First-principles data

uncovered (111) face of rhodium, adsorbed product of the step Me* → CH2* + H* (earlier: Me is adsorbed alone), coverage = 1.01/nm2 by r2SCAN on r2SCAN+rVV10 geometries (remark: the product may have lower forms) -> work function of the adsorbate-covered surface 4.91 eV
amorphous In-Zn oxide (In:Zn = 2:1), In atom (bonded to 5 O at 2.02 to 2.19 Å), defect-free, quenched sample 6 by LAK on r2SCAN geometries (remark: such values missed their lab check, which had only other elements; a learned potential made the glass; the sign means little, as η is near 1) -> ¹¹⁵In quadrupole coupling C_Q (eQV_zz/h) 187 MHz
HfZrO4 (Pc), W_{Hf}, polar orthorhombic phase, Hf and Zr in alternate (001) planes, charge +1, spin 1/2, about C1 symmetry, nucleus: O with 1 W at 2.00 Å, 2 Zr at 2.16 to 2.27 Å and 1 Hf at 2.37 Å, 2.0 Å from the atom with the most spin by DD-PBE0 on HSE06 geometries -> a_iso(¹⁷O) 1.86 MHz, electron–nuclear dipolar coupling constant T for ¹⁷O (A∥ = A_iso + 2T) -4.19 MHz, e²qQ/h for ¹⁷O -2.73 MHz, N↑ − N↓ in the atom's Voronoi cell 0.026 electrons
[AsO2(C2O4)(OH)]²⁻ + 2 H⁺ + 2 e⁻ ⇌ [AsO(C2O4)(OH)]²⁻ + H2O couple in water, ligand, in any protonation state: oxalate by PBE0-D3(BJ)/SMD//B3LYP-D4 with no outer waters (remark: the same calculation in ωB97M-V/SMD missed its lab check; the method's mean absolute error on like measurements is 0.38 V) -> standard reduction potential on the SHE scale 0.45 V
amorphous SiBCN with 8 at.% H (Si28B24N54C8H10 model), reaction B-N + CH3OH → B-OCH3 + H-N of one molecule with one B-N bond, reaction at one typical bond 1.43 Å long, with 2 N and 1 C around the attacked boron and 2 B and 1 Si around the outgoing nitrogen, whose remaining bonds lie 107° and 120° from the reacting bond by rev-vdW-DF2 on r2SCAN+rVV10 geometries (remark: not checked against measurements; the glass is a bond-switching model; this glass's gap and easiest reactions may be those of defects) -> pre-reaction complex (PRC) formation energy from the free gas molecule and the empty glass host -0.94 eV
S adatom on the ferromagnetic Co(0001) surface, S coverage 2.1 atoms/nm², lowest-energy site by rev-vdW-DF2 -> maximum displacement of the host atoms 0.06 Å, energy cost of distorting the host lattice 0.05 eV
cubic In2O3, Cd_{In}, 6-coordinate In site, mean In–O bond length 2.19 Å, spin-only moments 2 μB (charge +1) and 1 μB (charge 0) by HISS (remark: the same atoms are lower as another defect) -> mass-weighted atomic displacement between the relaxed +1 and 0 charge states 4.25 amu^½ Å, largest single-atom relaxation between charge states +1 and 0 0.23 Å
step Si3H8* + Cl* → SiH3SiH2SiH2* + HCl* on Si-terminated CoSi2(111) at a pre-existing Cl coverage of 9.0 per nm², 1.12 nm² of surface per periodic cell by harmonic transition-state theory on r2SCAN+rVV10//rev-vdW-DF2 (remark: the same calculation in rev-vdW-DF2 missed its lab check on clean surfaces' barriers; the surface itself rearranges; the layer rearranges into a higher form than its reference, and a lower one may exist; the barrier may be too high, as the path starts above the reactants' lowest state; may include a further rebuilding of the surface; a lower path may have been missed; only an estimate, as no saddle converged) -> log10(k_f/s⁻¹) at 200 °C, per site at unit coverages -17.5, log10(k_f/s⁻¹) at 300 °C, per site at unit coverages -12.5, log10(k_f/s⁻¹) at 400 °C, per site at unit coverages -9.0, log10 k_b (s⁻¹ per site, unit coverages) at 300 °C -8.8
short-circuited Pd(001)/PbZr0.5Ti0.5O3(001)/Pd(001) capacitor with a tetragonal P4mm film, 17 cation monolayers, terminated by (Zr,Ti)O2 planes, ordered alloy, strained fcc Pd fitted to the film, sharp single-domain model by RPBE on r2SCAN+rVV10 geometries (remark: the same calculation in r2SCAN+rVV10 missed its lab check; sensitive to spin; includes any change in the interface's bonding) -> change in electron barrier height on polarisation reversal (pointing away from the electrode minus towards it) 1.12 eV
As2Se3 (C2/m), vanadium substituting for As, 4i Wyckoff site, 6 Se neighbours, mean distance 2.68 Å by r2SCAN+rVV10 -> distance between V and its nearest neighbor Se in the +1 charge state 2.46 Å, magnitude of the V displacement from its lattice site for defect charge +1 0.08 Å, distance between V and its nearest neighbor Se in the 0 charge state 2.58 Å, magnitude of the V displacement from its lattice site for defect charge 0 0.14 Å, distance between V and its nearest neighbor Se in the -1 charge state 2.61 Å, magnitude of the V displacement from its lattice site for defect charge -1 0.15 Å
4H-SiC, C_{Si}–O_{C} pair, 4H polytype, charge state +1, point group Cs by PBEsol at r2SCAN's lattice -> average distance between the defect C atom and 3 neighboring C atoms 1.555 Å, mean O–Si distance (defect O to 3 Si neighbours) 1.840 Å
pre-reaction adduct of WOCl4 and CH3CH(CH3)OH on the gas-phase protolysis path yielding WO(CH3CH(CH3)O)Cl3 + HCl, S = 0 by ωB97X-D3(BJ) -> distance between the W and Cl atoms whose bond is broken in the reaction 2.31 Å, W-Cl Mayer bond order (bond broken by the reaction) 1.04, distance between the H and O atoms whose bond is broken in the reaction 0.97 Å, H-O Mayer bond order (bond broken by the reaction) 0.94, distance between the W and O atoms that become bonded in the reaction 2.34 Å, MBO(W–O) for the bond formed during the reaction 0.25